DFT results

ordered Ta0.25Nb0.75As0.5P0.5 (space group #25) by PBEsol => formation energy -0.89 eV/atom
Mg1 O3 Si1 (space group #72) by HSE06@PBE => computed smallest direct gap 6.454 eV [expt.: Mg1 O3 Si1 (enstatite, Pbca): band gap 8.8 eV (300 K, normal-incidence specular reflectance)]
ordered Ta0.5Nb0.5S4 (space group #89) by r2SCAN (remark: doubtful: it includes the strain energy of another functional's geometry) => formation energy -0.64 eV/atom
Cl2 Cu1, freestanding sheet by PBE => largest spin moment on one atom 0.058 μB
ordered Ge0.25Si0.75 (space group #10), [100] axis strained by +1%, remaining dimensions unchanged by PBE (remark: doubtful: the gap is so narrow that the bands may be inverted) => electron effective mass 0.24 m_e
C4 Ge2 Ta3 Zr3 (space group #156) by rev-vdW-DF2 => formation energy -0.04 eV/atom
Co3 Fe1 Ni3 Pt1 (space group #99), biaxially strained by -1.5% in the (001) plane by EAM (force field) => energy relative to the unstrained cell 2.239 meV/atom, mean in-plane stress, positive in tension -2.237 GPa
NiPdGeSi (space group Pm), -1% biaxial strain in the (100) plane by PBEsol => lattice constant a 5.504 Å, lattice constant b 3.418 Å, lattice constant c 5.857 Å, density 8.013 g/cm³, mean distance to the nearest neighbour 2.362 Å, shortest distance from Ni to its first shell of neighbours 2.363 Å